First-principles data

Within PBEsol, Ti4Ru5Sn in P4/mmm is found to have an elastic constant C33 of 424.0 GPa, an elastic constant C44 of 95.47 GPa, a Poisson's ratio (Hill average) of 0.288, a longitudinal speed of sound in a polycrystal of 6.394 km/s, a transverse speed of sound in a polycrystal of 3.490 km/s and an elastic Debye temperature of 474.9 K.

V3W3N4 in P4mm was studied in PBEsol, where its elastic constant C33 equals 607.0 GPa, its elastic constant C44 equals 163.2 GPa, its Poisson's ratio (Hill average) equals 0.266, its longitudinal speed of sound in a polycrystal equals 6.956 km/s, its transverse speed of sound in a polycrystal equals 3.930 km/s and its elastic Debye temperature equals 599.3 K.

Within PBEsol, TaHf2Si2 in No. 127 is found to have an elastic constant C33 of 246.6 GPa, an elastic constant C44 of 141.0 GPa, a Poisson's ratio (Hill average) of 0.223, a longitudinal speed of sound in a polycrystal of 5.337 km/s, a transverse speed of sound in a polycrystal of 3.188 km/s and an elastic Debye temperature of 410.1 K.

Within PBEsol, Y2La3Mg in No. 123 is found to have an elastic constant C33 of 42.23 GPa, an elastic constant C44 of 28.87 GPa, a Poisson's ratio (Hill average) of 0.294, a longitudinal speed of sound in a polycrystal of 3.207 km/s, a transverse speed of sound in a polycrystal of 1.732 km/s and an elastic Debye temperature of 181.5 K.

BaAl2S4 in I422 was studied in PBEsol, where its elastic constant C33 equals 107.3 GPa, its elastic constant C44 equals 21.26 GPa, its Poisson's ratio (Hill average) equals 0.257, its longitudinal speed of sound in a polycrystal equals 4.586 km/s, its transverse speed of sound in a polycrystal equals 2.623 km/s and its elastic Debye temperature equals 297.9 K.

Ba2IrZnN in P4/mmm was studied in PBEsol, where its elastic constant C33 equals 316.2 GPa, its elastic constant C44 equals 22.69 GPa and its Poisson's ratio (Hill average) equals 0.298.

PtTlAsO6 in No. 149 was studied in PBEsol, where its elastic constant C33 equals 155.2 GPa, its elastic constant C44 equals 45.88 GPa, its Poisson's ratio (Hill average) equals 0.320, its longitudinal speed of sound in a polycrystal equals 5.028 km/s, its transverse speed of sound in a polycrystal equals 2.589 km/s and its elastic Debye temperature equals 378.9 K.

Within r²SCAN, Zn2Cu7Ca3 in No. 166 is found to have an elastic constant C33 of 134.8 GPa, an elastic constant C44 of 30.88 GPa, a Poisson's ratio (Hill average) of 0.357, a longitudinal speed of sound in a polycrystal of 4.388 km/s, a transverse speed of sound in a polycrystal of 2.067 km/s and an elastic Debye temperature of 273.4 K.

Within PBEsol, Ga3Ag2RhY3 in No. 189 is found to have an elastic constant C33 of 109.8 GPa, an elastic constant C44 of 40.62 GPa, a highest zone-centre vibration of the computed cell of 202.5 cm⁻¹, a Poisson's ratio (Hill average) of 0.365, a longitudinal speed of sound in a polycrystal of 4.149 km/s and a transverse speed of sound in a polycrystal of 1.911 km/s.

AgPd2La3 in No. 167 was studied in PBEsol, where its elastic constant C33 equals 93.05 GPa, its elastic constant C44 equals 16.93 GPa, its Poisson's ratio (Hill average) equals 0.404, its longitudinal speed of sound in a polycrystal equals 3.250 km/s, its transverse speed of sound in a polycrystal equals 1.307 km/s and its elastic Debye temperature equals 146.2 K.

Sn2GaPd9 in No. 123 was studied in optB88-vdW, where its elastic constant C33 equals 178.1 GPa, its elastic constant C44 equals 58.56 GPa and its Poisson's ratio (Hill average) equals 0.367.

Sr2MgIn2 in P4/mbm was studied in PBEsol, where its elastic constant C33 equals 49.55 GPa, its elastic constant C44 equals 22.30 GPa, its Poisson's ratio (Hill average) equals 0.251, its longitudinal speed of sound in a polycrystal equals 3.566 km/s, its transverse speed of sound in a polycrystal equals 2.055 km/s and its elastic Debye temperature equals 213.6 K.

Within HSE06, ZrTiCu in P4/nmm is found to have an elastic constant C33 of 219.3 GPa, an elastic constant C44 of 49.94 GPa, a Poisson's ratio (Hill average) of 0.317, a longitudinal speed of sound in a polycrystal of 5.314 km/s, a transverse speed of sound in a polycrystal of 2.750 km/s and an elastic Debye temperature of 353.3 K.

Within PBEsol, Pt2RuSc3 in No. 123 is found to have an elastic constant C33 of 250.0 GPa, an elastic constant C44 of 60.16 GPa, a Poisson's ratio (Hill average) of 0.335, a longitudinal speed of sound in a polycrystal of 4.774 km/s, a transverse speed of sound in a polycrystal of 2.380 km/s and an elastic Debye temperature of 310.8 K.

Within HSE06, GaCo2Hf in No. 194 is found to have an elastic constant C33 of 277.9 GPa, an elastic constant C44 of 75.96 GPa and a Poisson's ratio (Hill average) of 0.336.

Mo4W2TaTi in No. 166 was studied in PBEsol, where its elastic constant C33 equals 390.7 GPa, its elastic constant C44 equals 121.9 GPa and its Poisson's ratio (Hill average) equals 0.320.